DFT results

Calculations on the gas-phase dissociative ionization e⁻ + BH2(OH) → BH2 + OH⁺ + 2 e⁻ with PBE0-D3(BJ)//ωB97X-D3(BJ) (remark: not checked against measurements) yield a thermochemical threshold energy at 0 K of 19.30 eV.

With DFT (r2SCAN), we obtain for F on O's site next to a vacancy of La in hexagonal La2O3 in P-3m1 (in its lowest form at each charge) (remark: one charge would lose its carrier to a band; not checked against measurements) a transition level above valence band (-2/-3) of 4.40 eV, a pressure coefficient of the transition level's height above the valence band (-2/-3) of 10 meV/GPa and a pressure coefficient of the transition level's depth below the conduction band (-2/-3) of -8 meV/GPa.

With transition-state theory on r2SCAN+rVV10, we obtain for bis(ethylcyclopentadienyl)ruthenium adsorbed on a full inhibitor layer of ethanethiol (bound by EtSH → C2H5S* + ½ H2; 6.1 per nm²), less one molecule per cell, on clean copper (111) surface (cell footprint 1.48 nm²) (remark: not checked against measurements; with estimated vibrations) a Arrhenius activation energy of molecular desorption (250 °C) of 0.67 eV, a log10 of the prefactor of molecular desorption in s⁻¹ (250 °C) of 18.2, a log10 of the rate constant of molecular desorption in s⁻¹ (150 °C) of 10.2, a log10 of the rate constant of molecular desorption in s⁻¹ (250 °C) of 11.8 and a log10 of the rate constant of molecular desorption in s⁻¹ (350 °C) of 12.8.

With harmonic transition-state theory on rev-vdW-DF2, we obtain for the elementary step Co(CH₃CH(CH₂)NC(CH₃)NCH(CH₃)CH₃)(ads) → Co(ads) + CH₃CH(CH₂)NC(CH₃)NCH(CH₃)CH₃(ads) on the Co(0001) surface (remark: this method missed its lab check on barriers) a log10 of the forward rate constant in s⁻¹ (200 °C) of 2.8, a log10 of the forward rate constant in s⁻¹ (300 °C) of 4.4, a log10 of the forward rate constant in s⁻¹ (400 °C) of 5.6 and a log10 of the backward rate constant in s⁻¹ (300 °C, per site at unit coverages) of 4.7.

With HISS, we obtain for Cl_O in amorphous In-Ga-Zn-O (In:Ga:Zn = 3:1:1) (O site originally coordinated by Ga (1.87 Å) and three In (2.18, 2.25 and 2.30 Å)) (remark: a learned potential made the glass; not checked against measurements; one site in one model) a reaction energy of filling the O vacancy (negative if favourable) (from ½Cl2, charge 0 when empty and +1 when filled, Fermi level at the conduction band minimum) of -0.97 eV and a reaction energy of filling the O vacancy (negative if favourable) (from ½Cl2, charge +2 when empty and +1 when filled, Fermi level at the conduction band minimum) of -2.01 eV.

Calculations on the reaction Ir(CH2CHCHCH2)Cp(g) + 9 HCOOH(g) → Ir(s) + 18 CO(g) + 29/2 H2(g) with ωB97M(2) with measured sublimation enthalpies (remark: the same calculation in ωB97M-V missed its lab check) yield a reaction enthalpy at 298 K of 12.90 eV.

Calculations on zinc blende Al0.75Sc0.25N with Zr on 18.8% of the cation sites and compensating vacancies on 6.25% of the cation sites (stress-free, one quasi-random Al24Sc12Zr9N48 cell) with DFT (LDA) (remark: not checked against measurements) yield a lattice constant a of 4.570 Å.

With DFT (r2SCAN), we obtain for a Cu-on-Ga substitution (CuGa) in β-gallium(III) oxide (most favourable atomic arrangement for each defect charge) (remark: the supercell may bias an open shell's anisotropy; not checked against measurements) a lowest principal value of the elastic dipole (positive if it expands the crystal) (charge -1, Fermi level at the valence band top) of 1.7 eV, a middle principal value of the elastic dipole (positive if it expands the crystal) (charge -1, Fermi level at the valence band top) of 3.5 eV and a highest principal value of the elastic dipole (positive if it expands the crystal) (charge -1, Fermi level at the valence band top) of 5.7 eV.

Calculations on the gas-phase dissociation Ge(OMe)2 → Ge(OMe) + OCH3 with ωB97M-V//ωB97X-D3(BJ) (remark: not checked against measurements) yield a bond dissociation energy at 0 K of 3.91 eV.

With rev-vdW-DF2, we obtain for the reaction Ti(N(CH3)2)4(g) + 3 Al(CH3)3(g) + 5/2 H2(g) → Al3Ti(s) + 4 CH3NCH2(g) + 9 CH4(g) (remark: this method missed its lab check, putting depositions too far uphill) an electronic reaction energy of -1.02 eV, a reaction free energy with each gas at 1 bar (200 °C) of -4.26 eV, a reaction free energy with each gas at 1 bar (300 °C) of -4.95 eV and a reaction free energy with each gas at 1 bar (400 °C) of -5.62 eV.

With r2SCAN with semicore states, we obtain for an O atom (bonded to 2 In, 1 Ga and 1 Zn at 1.86 to 2.24 Å) in amorphous InGaZnO_x (In/Ga/Zn molar ratio 1/2/1) (non-defective cell, melt-quench realization 2) (remark: such values missed their lab check; a learned potential made the glass; the sign means little, as η is near 1) a quadrupole coupling C_Q of ¹⁷O of -2.50 MHz.

Calculations on the I1-type BSF on (0001) in boron nitride in P6₃mc (periodic images 48 Å apart) with HSE06 on r2SCAN geometries yield a calculated band gap without the fault of 6.521 eV.

With hybrid DFT (HSE06), we obtain for the F-vacancy pair (FO–VTi) in anatase titanium dioxide in I4₁/amd (most favourable atomic arrangement for each defect charge) (remark: not checked against measurements) a change in formation energy at a hydrostatic volume change of -1.5% (charge -3, Fermi level at the valence band top) of 44 meV, a change in formation energy at -2% biaxial strain in the (001) plane (charge -3, Fermi level at the valence band top) of 568 meV and a change in formation energy at -1% strain under uniaxial stress along [100] in the most favourable orientation (charge -3, Fermi level at the valence band top) of 119 meV.

Calculations on an O atom (bonded to 2 In, 1 Ga and 1 Zn; 3.47 Å from the defect) at an O vacancy holding two H (charge +2; as one H on metal and a hydroxyl; the missing O was bonded to 1 In, 1 Ga and 1 Zn; nearest metals Zn at 1.9 Å, Ga at 2.0 Å, In at 2.5 Å, Ga at 2.7 Å and Ga at 3.1 Å) in glassy InGaZnO₄ with DFT (r2SCAN) (remark: not checked against measurements; a learned potential made the glass; without the cell's charged background, about 0.2 eV higher per unit of positive charge; with the core hole its sign may differ) yield an initial-state O 1s binding-energy shift (relative to its element's mean in the defect-free film) of 0.50 eV and an initial-state O 1s binding-energy shift (relative to the same atom without the defect) of 0.13 eV.

Calculations on Al at the coincidence interface of Mo(110) with N-terminated TiN(111) (one solute atom per 0.98 nm², matched at 14:13 surface cells, rotated by 0.8°, TiN strained by 0.2% and -2.7%) with DFT-PBEsol (remark: not checked against measurements; an idealized interface, with no sites tried inside the TiN) yield a segregation energy from a substitutional site in bulk Mo (negative if bound) (most stable site) of -0.09 eV.

With r2SCAN+rVV10, we obtain for a (001) superlattice of anatase TiO2 and SiO2 (2 and 2 cation planes in turn, stress-free, space group P21/m) (remark: not checked against measurements) a mean bond length of Si of 1.779 Å, a shortest bond of Si of 1.719 Å, an effective coordination number of Si of 5.9, a largest displacement of Si from its ideal site of 0.15 Å, a mean bond length of Ti of 1.925 Å and a shortest bond of Ti of 1.881 Å.

With DFT (r2SCAN), we obtain for the Pt vacancy on Al-terminated fluorite PtAl2(111) (bulk-truncated surface, most stable termination) (remark: this method missed its lab check on pure metals' adatoms) a migration barrier of 2.17 eV and an activation energy of diffusion, formation plus migration (stoichiometric crystal at 300 °C) of 3.80 eV.

With B2GP-PLYP-D3(BJ)//ωB97X-D3(BJ), we obtain for gaseous RhF2 (name: rhodium difluoride) (remark: the doublet is spin-contaminated, so the true gap may differ much) an electronic energy of the doublet relative to the quartet of 0.49 eV.

Calculations on a surface O atom (bonded to Si, and to Hf of the adsorbate; level with the adsorbate-free surface's top heavy atom; one of 2 alike) beside the adsorbed product of the step O-H* + O-HfCl3* → (O)2HfCl2* + HCl (earlier: HfCl4 binds at O-H and loses Cl as HCl) on hydroxylated α-cristobalite SiO₂(101) (single silanols, 4.9 OH/nm²) (areal coverage of 0.61 per square nanometer) with r2SCAN ΔSCF on r2SCAN+rVV10 geometries (remark: its lab check passed, but had no case like this; the product may have lower forms) yield a core-level O 1s binding energy (from the vacuum level of the adsorbate-free surface, calibrated to one measured line) of 537.53 eV, a core-level O 1s binding-energy shift (relative to the substrate's own line) of -0.44 eV, an initial-state part of the O 1s shift (relative to the substrate's own line) of 0.12 eV and a final-state (screening) part of the O 1s shift (relative to the substrate's own line) of -0.56 eV.

With PBEsol on HSE06 geometries, we obtain for interstitial O in β-Si3N4 in P63/m (charge -1, spin 1/2, about Cs symmetry, nucleus: N with 3 Si at 1.70 to 1.77 Å, 2.52 Å from the atom with the most spin, mean of 2 alike) (remark: this charge is never the stable one) an isotropic ¹⁴N hyperfine coupling a of -1.37 MHz, an axial ¹⁴N hyperfine coupling b (A∥ = a + 2b) of 0.32 MHz, a quadrupole coupling eQVzz/h of ¹⁴N of -2.40 MHz and a net spin on the atom (in its Voronoi cell) of 0.000 electrons.

With B2GP-PLYP-D3(BJ)//ωB97X-D3(BJ), we obtain for the gas-phase reaction e + WF₄(NH₂) → WF₃(NH₂) + F⁺ + 2e (remark: not checked against measurements) a thermochemical threshold energy at 0 K of 22.66 eV.

Calculations on the fcc Ir(111) / 4 atomic planes of CsCl-type NiAl(110) / fcc Ir(111) junction (listed from the bottom up, matched at 13:7:13 surface cells, strained by up to 1.8%, close-packed rows parallel, the two leads twinned) with DFT (r2SCAN) (remark: this method missed its lab check; an idealized interface) yield a work of adhesion (between the NiAl and the upper Ir) of 4.32 J/m².

Calculations on an Al antisite on the Zr site (AlZr) in zirconium trialuminide in I4/mmm (D0_23 structure) with r2SCAN + defect scattering theory (remark: not checked against measurements) yield a residual resistivity in the dilute limit (averaged over directions) of 41.1 μΩ cm per at.%, a residual resistivity in the dilute limit (along a) of 30.7 μΩ cm per at.% and a residual resistivity in the dilute limit (along c) of 61.8 μΩ cm per at.%.

With harmonic transition-state theory on RPBE//rev-vdW-DF2, we obtain for the decomposition of chemisorbed or physisorbed CH₃C(CH₃)O to surface-bound CH₃CCH₃ and O on N/Ti-terminated TiN(100) a log10 of the forward rate constant in s⁻¹ (200 °C) of 6.5, a log10 of the forward rate constant in s⁻¹ (300 °C) of 7.7, a log10 of the forward rate constant in s⁻¹ (400 °C) of 8.6, a log10 of the backward rate constant in s⁻¹ (300 °C, per site at unit coverages) of 12.0 and a log10 of the reaction probability per collision from the gas (300 °C) of -11.2.

Calculations on wurtzite GaN with Ca on 8.33% of the cation sites and Ti on 8.33% of the cation sites (stress-free, one quasi-random Ga40Ca4Ti4N48 cell) with r2SCAN+rVV10 yield a mean Bader charge of Ga of 1.65 e, a mean Bader charge of Ca of 1.45 e, a mean Bader charge of Ti of 2.05 e and a mean Bader charge of N of -1.67 e.

Calculations on a Ga atom (with a share of the trapped electrons; neighbours O at 1.85, 1.98, 2.03 and 2.05 Å; nearest metal Ga at 2.55 Å; 2.21 Å from the defect) at an O vacancy holding one H (charge -1; as H on metal; the missing O was bonded to 3 Ga; nearest metals Ga at 2.1 Å, Ga at 2.2 Å, Ga at 2.3 Å, Ga at 3.1 Å and Ga at 3.7 Å) in amorphous In-Ga-O with In:Ga = 1:5 with HSE06 ΔSCF on r2SCAN geometries (remark: not checked against measurements; a learned potential made the glass; metals trap two of the electrons, and in HSE06 such forms are almost never as stable as charge +1; includes a lasting rearrangement of the glass; without the cell's charged background, about 0.2 eV higher per unit of positive charge) yield a core-level Ga 2p binding-energy shift (relative to its element's mean in the defect-free film) of -0.45 eV.

With hybrid DFT (HSE06), we obtain for Ba7Al4Ge9 in Fmm2 (r2SCAN structure, axes c < a < b) a ballistic conductance per area (across the (001) plane) of 0.178 ×10¹⁵ S/m², a ballistic conductance per area (across the (100) plane) of 0.0719 ×10¹⁵ S/m², a ballistic conductance per area (across the (010) plane) of 0.0841 ×10¹⁵ S/m², a ballistic conductance per area (across the (110) plane) of 0.0777 ×10¹⁵ S/m², a ballistic conductance per area (across the (101) plane) of 0.146 ×10¹⁵ S/m² and a ballistic conductance per area (across the (011) plane) of 0.171 ×10¹⁵ S/m².

With rev-vdW-DF2, we obtain for Ru(CH3C(O)CHC(CH2)O)(acac)2 adsorbed on Ru(0001) (acac: acetylacetonate) (remark: close to its periodic image, so may depend on the cell's size) a shortest bond from adsorbate Ru to surface Ru of 2.41 Å, a shortest bond from adsorbate C to surface Ru of 2.18 Å, a shortest bond from adsorbate O to surface Ru of 2.05 Å, a shortest bond from adsorbate H to surface Ru of 1.90 Å, a longest C-C bond length within the adsorbate of 1.51 Å and a longest C-O bond length within the adsorbate of 1.34 Å.

Calculations on SiHOCH(CH₃)₂_ads → SiOCH(CH₃)₂_ads + H_ads on silicon-terminated TiSi₂(111) with the C54 structure with harmonic transition-state theory on RPBE//rev-vdW-DF2 yield a log10 of the forward rate constant in s⁻¹ (200 °C) of 6.1, a log10 of the forward rate constant in s⁻¹ (300 °C) of 7.4, a log10 of the forward rate constant in s⁻¹ (400 °C) of 8.2 and a log10 of the backward rate constant in s⁻¹ (300 °C, per site at unit coverages) of 9.6.

Calculations on an isolated N⁰–Re⁰ atom pair (unrestricted formalism, lowest electronic state obtained) with scalar-relativistic CCSD(T) (remark: unlike r2SCAN's) yield a net number of unpaired spins (1.3 Å apart) of 2, a net number of unpaired spins (1.4 Å apart) of 2 and a net number of unpaired spins (1.5 Å apart) of 2.

Calculations on Mo(CO)6 adsorbed on a full inhibitor layer of 1-hexyne (bound by BuCCH → C6H9* + ½ H2; 5.9 per nm²) on clean molybdenum (110) surface (cell footprint 1.54 nm²) with optB88-vdW//r2SCAN+rVV10 (remark: not checked against measurements) yield a molecular adsorption energy (negative if bound) of -0.45 eV.

Calculations on the Σ3 (22-1)/(001)[1-10] asymmetric tilt grain boundary in rock-salt ZrN with DFT (r2SCAN) (remark: not checked against measurements; a lower structure may exist) yield a grain boundary energy of 1.766 J/m² and an excess volume per area of 0.63 Å.